Calculations on the orthorhombic RhSn4 (110) surface (space group Ccce, No. 68) (film thickness 8.3 Å) with r2SCAN meta-GGA yield a density of states within about 0.2 eV of the Fermi energy of 0.487 states/eV per atom. Calculations on rhombohedral Ba2CaAu (space group R3m, No. 160) with DFT (PBEsol) yield a density of states within about 0.2 eV of the Fermi energy of 1.146 states/eV per atom and an average Fermi velocity of 2.201 10⁵ m/s. With TM, we obtain for a (100) surface slab of SrPd2Si2 (t ≈ 8 Å, outermost Pd atoms replaced with Zn) a density of states within about 0.2 eV of the Fermi energy of 0.389 states/eV per atom. Calculations on orthorhombic YCo2AlC (space group Cmcm, No. 63) with HSE12s yield a density of states within about 0.2 eV of the Fermi energy of 0.346 states/eV per atom. With DFT-LDA, we obtain for tetragonal Sc3AuGa2 (space group P4/mmm, No. 123) (remark: doubtful) a density of states within about 0.2 eV of the Fermi energy of 0.838 states/eV per atom. Calculations on the (100) surface of La3Cu (space group Imm2) (3.6 Å film) with DFT (PBEsol) yield a density of states within about 0.2 eV of the Fermi energy of 1.552 states/eV per atom. Calculations on the tetragonal Nb2WSi2 (100) surface (space group P4/mbm, No. 127) (film thickness 13.1 Å) with WC yield a density of states within about 0.2 eV of the Fermi energy of 0.492 states/eV per atom. With vdW-DF-cx, we obtain for the (11-20) surface of Fe3Ga2 (space group R-3m) (4.0 Å film) a density of states within about 0.2 eV of the Fermi energy of 0.890 states/eV per atom, a spin polarization near EF of -44.05 % and a largest atomic spin magnetic moment of 2.554 μB. With WC, we obtain for the tetragonal RuCuGa2 (110) surface (space group P4/mmm, No. 123) (film thickness 8.8 Å) a density of states within about 0.2 eV of the Fermi energy of 0.491 states/eV per atom. Calculations on the rhombohedral Sc4Ir2Si (0001) surface (space group R-3m, No. 166) (film thickness 14.6 Å) with r2SCAN meta-GGA yield a density of states within about 0.2 eV of the Fermi energy of 0.532 states/eV per atom. Calculations on monoclinic TaSn2S6 (space group C2/m, No. 12) with r2SCAN+D3(BJ) yield a density of states within about 0.2 eV of the Fermi energy of 0.176 states/eV per atom. Calculations on the (100) surface of BaPd2Al5 (space group Immm) (10.4 Å film) with HSEsol yield a density of states within about 0.2 eV of the Fermi energy of 0.461 states/eV per atom. Calculations on the monoclinic Ta3V2C5 (100) surface (space group C2/m, No. 12) (film thickness 8.9 Å) with r2SCAN+SOC yield a density of states within about 0.2 eV of the Fermi energy of 0.318 states/eV per atom. Calculations on the rhombohedral Mg3TiRh4 (10-10) surface (space group R-3m, No. 166) (film thickness 5.0 Å) with r2SCAN meta-GGA yield a density of states within about 0.2 eV of the Fermi energy of 0.517 states/eV per atom. Calculations on tetragonal Mg4Au3Ga (space group P4/mmm, No. 123) with HSE06 hybrid DFT yield a density of states within about 0.2 eV of the Fermi energy of 0.265 states/eV per atom. With SG4, we obtain for tetragonal ZnSnBi2 (space group I-42d, No. 122) a density of states within about 0.2 eV of the Fermi energy of 0.107 states/eV per atom.